Simulation summary

Within DFT (PBEsol), Cd2SSe (space group P3m1) (+1.5% biaxial strain in the (11-20) plane) is found to have a lowest q = 0 optical phonon frequency ν_opt (minus sign if imaginary) of 38.59 1/cm.